HSE06 run on monoclinic HfO2, Ca–Ti complex (Ca_Hf–Ti_Hf), charge -1, spin 1/2, about C1 symmetry, nucleus: O with 3 Hf at 2.05 to 2.13 Å, 2.73 Å from the atom with the most spin (remark: this charge is never the stable one) finished: ¹⁷O Fermi contact term = -4.09 MHz, anisotropic ¹⁷O hyperfine coupling constant b (A∥ = a + 2b) = -3.58 MHz, spin density integrated over the atom's Voronoi cell = 0.019 electrons, local s-channel spin population (PAW-sphere projection) = 0.001 electrons, spin-up minus spin-down p occupation in the atom's PAW sphere = 0.017 electrons
PBEsol on HSE06 geometries run on α-Al2O3 (space group R-3c), Li on Al's site, charge -1, spin 1/2, about C1 symmetry, nucleus: O with 3 Al at 1.87 to 2.01 Å, with the most spin finished: ¹⁷O Fermi contact term = -24.8 MHz, anisotropic ¹⁷O hyperfine coupling constant b (A∥ = a + 2b) = -83.2 MHz, C_Q(¹⁷O) = -7.77 MHz, spin density integrated over the atom's Voronoi cell = 0.536 electrons